formula	space group	case	functional	remark	result
wurtzite AlN with Sc on 33.3% of the cation sites	-	(0001) film at -1% biaxial strain, one quasi-random Al32Sc16N48 cell, lowest unconstrained path found for polarization reversal in 48 formula units	PBEsol	not checked against measurements	ferroelectric switching energy barrier 65.1 meV per formula unit
(001)-(2×1) surface of Si, clean away from the reaction site	-	reaction OH* → O* + H* (decomposition of an adsorbed fragment; the group's H moves to a surface Si atom that is two bonds from its site, and its O atom bonds to a surface Si atom that is bonded to its site) at the two atoms of one dimer (Si-OH and Si-H), 2.36 nm² surface cell	r2SCAN+rVV10	this method missed its lab check on barriers; a spin crossing wasn't calculated; its electronic state is in doubt	barrier height with respect to the start of the path 1.68 eV; reverse barrier 1.75 eV
cubic silicon carbide	F4̄3m	lithium interstitial at a coherent twin boundary (CTB) lying on (111), rotational twin, charge state +1	PBEsol on r2SCAN geometries	not checked against measurements	minimum segregation energy over sites in the planar fault, for the side of the polar fault on which the defect has the lower energy, negative if bound to the fault 0.121 eV; minimum segregation energy over sites near the planar fault, for the side of the polar fault on which the defect has the lower energy, negative if bound to the fault 0.011 eV
GaN(0001) with adsorbed H	-	reaction GaCl(g) + H* → GaHCl* (insertion in a surface bond) at a surface Ga atom, fractional H surface coverage 0.75, slab supercell with 1.05 nm² surface area per side	ωB97M-V//r2SCAN+rVV10	not checked against measurements	energy barrier measured from the adsorbed state 2.16 eV; transition state energy with respect to the isolated reactants 0.44 eV; reverse barrier 2.08 eV
polar orthorhombic (Pca21) Hf0.5Zr0.5O2 with Sc on 6.25% of the cation sites and compensating vacancies on 1.56% of the O sites	-	stress-free, one quasi-random Hf15Zr15Sc2O63 cell, uniform polarization reversal with the polar and spacer layers swapping roles	r2SCAN	not checked against measurements	ΔE between final and initial polarization states, E_final − E_initial, with dopants kept on their original sites 12.8 meV per formula unit; ½ΔP on switching, c-axis component 48.1 μC/cm2
tetragonal intermetallic Hf₂Pd	I4/mmm	r²SCAN geometry	r2SCAN + Boltzmann transport with a constant relaxation time	this method missed its lab check on Hall coefficients for a constant mean free path	low-field ordinary Hall constant at 295 K for a field applied along the a direction (positive if hole-like) 2.28 ×10⁻¹⁰ m³/C; initial slope dρ_H/dB of the ordinary Hall resistivity at 295 K for B ∥ c (negative if electron-like) -1.95 ×10⁻¹⁰ m³/C; ordinary Hall effect (OHE) coefficient averaged over orientations at 295 K (weak field, negative for electrons) 0.870 ×10⁻¹⁰ m³/C
gaseous NHMe	-	name: methylaminyl radical	binary-encounter-Bethe (BEB) theory on Hartree-Fock orbitals with an ωB97M-V threshold	not checked against measurements; its ionization threshold is unsure	electron-impact total ionization cross section (TICS) at 100 eV 4.89 Å²; electron-impact total ionization cross section (TICS) at 200 eV 3.97 Å²; electron-impact total ionization cross section (TICS) at 500 eV 2.36 Å²; electron-impact total ionization cross section (TICS) at 1000 eV 1.44 Å²
Yb-substituted GaN in the layered hexagonal phase, kept flat, with Yb at 8.33% cation-site occupancy	-	relaxed lattice parameters and positions (zero stress), one Ga₄₄Yb₄N₄₈ SQS, no configurational averaging	LDA	not checked against measurements	energy relative to the wurtzite-type (B4) structure 407.6 meV per formula unit
gaseous SnMe2F2	-	name: difluorodimethyltin	binary-encounter-Bethe (BEB) theory on Hartree-Fock orbitals with an ωB97M-V threshold	not checked against measurements	electron-impact total ionization cross section (TICS) at 100 eV 10.2 Å²; electron-impact total ionization cross section (TICS) at 200 eV 8.55 Å²; electron-impact total ionization cross section (TICS) at 500 eV 5.25 Å²; electron-impact total ionization cross section (TICS) at 1000 eV 3.24 Å²
amorphous InGaZnO₄	-	O atom (bonded to 1 In, 1 Ga and 2 Zn; 3.60 Å from the defect) at interstitial H (charge +1; as a hydroxyl; nearest metals In at 2.4 Å, Zn at 2.5 Å, Zn at 2.6 Å, In at 2.6 Å and Ga at 2.7 Å)	r2SCAN	such values missed their lab check; a learned potential made the glass	¹⁷O quadrupole coupling constant (C_Q) 3.11 MHz; quadrupolar asymmetry parameter ηQ 0.70
the gas-phase ion-pair formation e⁻ + GaH2(NH2) → GaH2⁺ + NH2⁻ + e⁻	-	-	ωB97M-V//ωB97X-D3(BJ)	not checked against measurements	reaction threshold energy from thermochemistry at 0 K 10.25 eV
PtSi(011) (Si termination, axes b < a < c) with a SiCl adlayer	-	surface cell area 1.58 nm²	rev-vdW-DF2	-	work function at an adsorbate density of 6.3 nm⁻² 5.50 eV; Δq_Bader per adsorbate (mean, negative for electron gain) at 6.3 nm⁻² 0.26 e; work function at an adsorbate density of 8.2 nm⁻² 5.58 eV; Δq_Bader per adsorbate (mean, negative for electron gain) at 8.2 nm⁻² 0.23 e; work function at an adsorbate density of 8.9 nm⁻² 5.43 eV; Δq_Bader per adsorbate (mean, negative for electron gain) at 8.9 nm⁻² 0.20 e
RuH₂(PF₃)* → RuH₂* + PF₃* on Al-terminated RuAl(100)	-	-	optB88-vdW//rev-vdW-DF2	the same calculation in rev-vdW-DF2 missed its lab check	forward barrier Ea,fwd, referenced to the adsorbed reactant 1.64 eV
Ge(110) surface with all other sites capped by H	-	band of the antisymmetric P-H stretch of PH2 bonded to Ge (one mode per cell) at the reacting site after the step PH3(g) → PH2* + H* (at two bonded surface atoms (bare Ge and bare Ge)), cell area 1.4 nm²	PBEsol	the product may have lower forms	mean bond length ⟨r⟩ of the stretching bonds 1.438 Å
cubic cobalt disilicide	Fm3̄m	freestanding 0.61 nm (111) film, atomic layers: 6, termination: Si on Co (both surfaces), as-cut outer layer spacing: 0.77 Å, adsorbate: H (ordered, top surface), coverage: 8.2 atoms/nm², temperature: 300 K, current direction: [101̄]	PBEsol on rescaled r2SCAN geometries	not checked against measurements	width-normalised ballistic conductance for a chemical potential shift of -0.2 eV 5.91 G₀/nm; width-normalised ballistic conductance for a chemical potential shift of -0.1 eV 5.12 G₀/nm; width-normalised ballistic conductance for a chemical potential shift of +0.1 eV 4.15 G₀/nm; width-normalised ballistic conductance for a chemical potential shift of +0.2 eV 4.03 G₀/nm
adlayer of dmap on Al/Ni-terminated NiAl(110)	-	0.94 nm² cell, dmap: 1-dimethylamino-2-propoxide	r2SCAN+rVV10//rev-vdW-DF2	not checked against measurements; the surface itself rearranges; a forced packing, past saturation	coverage-dependent average formation energy per adsorbate, θ = 5.3 nm⁻², relative to CH₄, H₂O, NH₃ and H₂ in the gas phase 4.92 eV